Y2Sc3AgSe8 (R3m, no. 160) by DFT-PBEsol → calculated E_gap 1.27 eV
ordered Cd0.25Zn0.75S0.5Se0.5 (Pm, no. 6) by hybrid DFT (HSE06) → density ρ 4.814 g/cm^3, average distance from each atom to its closest neighbor 2.400 Å, lattice constant a 6.558 Å, lattice parameter b 4.003 Å, lattice constant c 6.972 Å, interaxial angle β in the conventional cell 90.05 deg
NiAg2Sn2 (P-6m2, no. 187) by PET-OMat-S (machine-learned potential) → lowest Γ-point phonon frequency excluding acoustic modes (imaginary reported as negative) 70.00 cm^-1
zinc-blende CdS (F-43m), -0.5% uniaxial strain along [001] by DFT-PBEsol → energy difference ΔE with respect to the unstrained lattice 0.065 meV per atom, uniaxial stress σ (positive in tension) -0.157 GPa
PtMo2S3Se3 (P3m1) by r²SCAN+rVV10 → ΔHf -0.53 eV per atom
Sn7C (Pmm2, no. 25), uniaxial strain ∥ [001]: -0.75% by SevenNet-l3i5 (machine-learned potential) (remark: without LO-TO splitting) → highest optical phonon frequency at Γ 415 cm^-1
Mg2LaSi2 (P4/mmm, no. 123) by DFT (LDA) → N(E) within ~0.2 eV of EF 0.337 states/eV per atom
Al4SeS5 (Cm) by r²SCAN+D4 (remark: doubtful) → directional harmonic mean hole mass ⟨1/mh*⟩⁻¹ 0.570 m₀
NbRuAl2 (P4/mmm) by rev-vdW-DF2 → mean atomic volume 15.2 Å3/atom
ordered ZnS0.6Se0.4 (I-4m2, no. 119) by hybrid DFT (HSE06) → calculated E_gap 2.83 eV
Hg3Mg3ZnSe7 (R3, no. 146) by DFT (r2SCAN) → average electron effective mass 0.13 m₀
NiTeO (P4/nmm) by DFT-PBEsol → mean atomic volume 17.6 Å3/atom